Simulation summary

P63/mmc BN(0001) on F-43m Li2AgSb(110) by r2SCAN+rVV10 -> work of separation 0.316 J m⁻², shortest film–substrate distance 2.29 Å, interface dipole Δ -1.23 eV
cubic Laves phase YNi2(110) on β-SiB3(010) by r2SCAN+rVV10 with HSE06 band edges (remark: this method failed a lab check: a barrier's change between two metals on one substrate) -> n-type Schottky barrier height 0.698 eV, p-type Schottky barrier height 1.49 eV
hexagonal WC(10-11)/rock-salt InTe(111) junction by r2SCAN+rVV10 -> work of separation 2.04 J m⁻², shortest film–substrate distance 2.77 Å, Φ(WC) − Φ(InTe) 0.192 eV
cubic La2O3(110)/cubic CdS(110) junction by r2SCAN+rVV10 -> work of separation 1.16 J m⁻², shortest film–substrate distance 2.17 Å, interface dipole Δ -2.46 eV
P-3m1 SnS2(0001) on P-6m2 InSe(0001) by r2SCAN+rVV10 with HSE06 band edges -> valence-band offset (SnS2 minus InSe) -1.48 eV, conduction-band offset (SnS2 minus InSe) -0.301 eV
cubic AlSb(110)/rock-salt MgO(100) junction by r2SCAN+rVV10 -> work of separation 0.400 J m⁻², shortest film–substrate distance 1.84 Å, interface dipole Δ 2.20 eV
cubic CaSe(100)/tetragonal Ba2CaWO6(001) junction by r2SCAN+rVV10 -> work of separation 1.17 J m⁻², shortest film–substrate distance 2.26 Å, interface dipole Δ 2.04 eV
trigonal Si3N4(10-10) with an orthorhombic perovskite NaMgF3(010) overlayer, coincidence cell 2 by r2SCAN+rVV10 with HSE06 band edges -> valence-band offset (NaMgF3 minus Si3N4) -4.52 eV, conduction-band offset (NaMgF3 minus Si3N4) -1.06 eV
NiTe2/monolayer PtTe2 contact by r2SCAN+rVV10 -> energy per unit area to separate the interface into unrelaxed slabs 0.394 J m⁻², equilibrium interlayer distance d_eq 3.08 Å, WF of the contact 4.66 eV, vacuum level shift on adding the 2D layer -0.166 eV
P-3m1 Ag2F(10-10) on P42/mnm MgSb2O6(001) by r2SCAN+rVV10 (remark: this method failed a lab check: work of separation) -> work of separation 1.43 J m⁻²
P4/nmm BiOI(001) on R-3m NaYS2(10-14) by r2SCAN+rVV10 with HSE06 band edges -> valence-band offset (BiOI minus NaYS2) -1.39 eV, conduction-band offset (BiOI minus NaYS2) -2.56 eV
cubic FeCo(110) on orthorhombic Si2CN4(100) by r2SCAN+rVV10 with HSE06 band edges (remark: this method failed a lab check: a barrier's change between two metals on one substrate) -> n-type Schottky barrier height 3.12 eV, p-type Schottky barrier height 2.65 eV
R-3m MgCN2(01-12) on Ia-3 In2O3(100) by r2SCAN+rVV10 -> shortest film–substrate distance 1.87 Å
trigonal Pr2O3(0001)/cubic ZnSe(111)A junction by r2SCAN+rVV10 -> work of separation 1.33 J m⁻², shortest film–substrate distance 2.01 Å, interface dipole Δ -0.899 eV
orthorhombic antiperovskite Ca3AsN(110) with an antifluorite Li2O(111) overlayer by r2SCAN+rVV10 with HSE06 band edges -> valence-band offset (Li2O minus Ca3AsN) -2.97 eV, conduction-band offset (Li2O minus Ca3AsN) 2.07 eV
Fm-3m SrF2(110) on P3121 BeF2(10-11) by r2SCAN+rVV10 -> work of separation 0.770 J m⁻², shortest film–substrate distance 1.49 Å, interface dipole Δ -1.23 eV
tetragonal AgInS2(101)/cubic GaSb(110) junction by r2SCAN+rVV10 -> work of separation 0.692 J m⁻², shortest film–substrate distance 2.37 Å, interface dipole Δ 0.690 eV
monolayer PtSe2 on Ti2CCl2 by r2SCAN+rVV10 with HSE06 band edges (remark: this method failed a lab check: a barrier's change between two contacts, against spectra) -> n-type Schottky barrier height 0.632 eV, p-type Schottky barrier height 1.11 eV
junction between GaSb0.625As0.375 and In0.1875Al0.75Ga0.0625As0.9375Sb0.0625, (001) orientation, at the in-plane lattice constant of InP by HSE06 with spin–orbit coupling -> conduction-band offset (In0.1875Al0.75Ga0.0625As0.9375Sb0.0625 minus GaSb0.625As0.375) 0.258 eV, valence-band offset (GaSb0.625As0.375 minus In0.1875Al0.75Ga0.0625As0.9375Sb0.0625) 0.762 eV, theoretical band gap of GaSb0.625As0.375 0.648 eV, theoretical band gap of In0.1875Al0.75Ga0.0625As0.9375Sb0.0625 1.67 eV
Cr(110) on HfSiO4(100) (zircon structure) by r2SCAN+rVV10 with HSE06 band edges -> n-type Schottky barrier height 2.41 eV
Ti3P (space group #82) by r2SCAN -> average volume per atom 15 A^3/atom
Zr2CsN3 (space group #164) by r2SCAN -> magnetization M 0.0 μ_B/atom
CoTa6B2 (space group #189) by r2SCAN -> mass per unit volume 14.90 g/cm3, energy relative to competing phases 238 meV per atom, E_coh 7.44 eV atom⁻¹, DOS at E_F 0.40 per eV per atom
TaSi2/InAlP2(001) metal-semiconductor junction by r2SCAN -> specific interfacial energy 1.39 J m⁻²